MoI3 in Pmmn by r2SCAN+rVV10 -> max. atomic moment 2.03 Bohr magnetons, magnetic polarization J 0.00 T
monoclinic WMg3O6 in Pc, monoclinic by r2SCAN+U -> net magnetic moment μ 0.00 μ_B/atom
ScPt2Al in Fm-3m by r2SCAN -> smallest principal value of the plasma frequency tensor 6.54 eV, plasma frequency maximized over polarization directions 6.54 eV, ωp,a 6.54 eV, plasma frequency for light polarized along b 6.54 eV, Drude plasma frequency for E ∥ c 6.54 eV, rms electron velocity at the Fermi level 7.92 10⁵ m/s
tetragonal Bi2PoO2 in I4/mmm, tetragonal by r2SCAN -> compression modulus 75 GPa
MgTi2WN4 in P63/mmc, wavelength: 633, thickness: 10 by PBEsol -> b* (yellowness/blueness) -4, chroma √(a*² + b*²) 9, total solar absorptance of a smooth, flat surface 53 %, T_vis (daylight, 10 nm thick film) 53 %, energy width of the hyperbolic regime 0.00 eV, 633 nm reflectivity contrast between light polarizations 15 points
CdSbO2Br in Cmcm by r2SCAN -> volume 18.2 Å^3/atom
orthorhombic AlTaSi in Cmcm, orthorhombic by r2SCAN+D4 -> formation enthalpy -0.37 eV per atom
rhombohedral Cd4CeBa4LiP7 in R3m, rhombohedral by r2SCAN -> formation enthalpy -0.98 eV per atom
rhombohedral ScZnTl2LiTe4 in R3m, rhombohedral, temperature: 600, bands: hse06, carriers: holes, doping: 19 by phonons at Γ and the response to a field (r2SCAN) -> relative permittivity εr (static, AMSET input) 21.8, effective polar phonon frequency in energy units 16 meV
RbPbNb3MoO12 in R3m, (11-20) surface by r2SCAN -> specific surface energy 0.44 J m⁻²
orthorhombic SiC in Cmc21, orthorhombic by HSE06 -> theoretical direct gap Eg^dir 3.70 eV [experimental value: SiC (3C, F-43m): smallest direct gap 6.0 eV (298 K)]
triclinic Zr3Nd2O9 in P-1, triclinic by HSEsol -> electronic part of the relative permittivity (εel) 4.41, lowest optical phonon frequency at Γ 79 cm⁻¹, maximum zone-center phonon frequency with LO-TO splitting 799 cm⁻¹, average frequency of the IR-active modes 153 cm⁻¹
monoclinic AuBiPb2CaS5 in Cm, monoclinic by HSE06 -> theoretical direct gap Eg^dir 1.80 eV
rhombohedral VCaO2 in R-3m, rhombohedral by r2SCAN -> compression modulus 151 GPa
monoclinic CdPt4PdSr4 in C2/m, monoclinic by r2SCAN -> volume 23.9 Å^3/atom
rhombohedral Bi2Ir3S2 in R-3m, rhombohedral by PBEsol -> phonon-limited electrical resistivity at 300 K in the lowest-resistivity direction 27.75 uOhm cm, resistivity anisotropy ρ_max/ρ_min 1.16, Ziman resistivity ρe-ph at T = 77 K 6.55 uOhm cm, temperature coefficient of resistivity (TCR) due to electron-phonon scattering at 300 K 0.345 % per K, Drude relaxation time at 300 K 12.8 fs, plasma frequency (PBEsol) 3.54 eV
cubic Ni3Cd2TeO8 in P4332, cubic by r2SCAN+U -> volume 12.1 Å^3/atom
LuBN2 in P21, (10-1) surface by r2SCAN -> specific surface energy 1.57 J m⁻²
orthorhombic Re2KCs3N6 in Cmc21, orthorhombic, temperature: 300 by r2SCAN -> c-axis phonon thermal conductivity κph at T = 300 K (Boltzmann transport equation, r²SCAN meta-GGA) 0.65 W m-1 K-1
orthorhombic SnKS2Cl in Pnma, orthorhombic by r2SCAN -> volume 25.0 Å^3/atom
orthorhombic BaRbP in Pbcn, orthorhombic, temperature: 300 by Boltzmann equation in PET-MAD, on a structure that the potential relaxed and DFT didn't -> relative coherence contribution to the lattice thermal conductivity at 300 K (BTE, machine-learned potential) 31.87 %, Γ_4ph/Γ_total of heat-carrying modes (300 K, BTE, ML potential) 16.5 %, phonon mean free path at which the normalized cumulative κL reaches 0.5 (BTE with an MLFF, T = 300 K) 3.1 nm, κ_lat (a axis, 300 K, MLIP-BTE) 0.48 W m-1 K-1, lattice contribution to the thermal conductivity along b at 300 K (Boltzmann transport, ML interatomic potential) 0.64 W m-1 K-1, lattice thermal conductivity κL in the c direction at 300 K from the phonon BTE with a machine learning interatomic potential 0.64 W m-1 K-1
rhombohedral Al3Ga2Cu5O10 in R-3m, rhombohedral by r2SCAN -> volume 10.3 Å^3/atom
Ti4B2S3 in P-6m2 by r2SCAN -> mass density 4.54 g/cc, energy above the lowest-energy combination of other phases 29 meV/atom, cohesive energy 5.89 eV per atom, Fermi-level density of states 0.17 per eV per atom
hexagonal PdSc2Ge3 in P63/mmc, hexagonal by r2SCAN -> mass density 6.30 g/cc, energy above the lowest-energy combination of other phases 111 meV/atom, cohesive energy 4.65 eV per atom, Fermi-level density of states 0.31 per eV per atom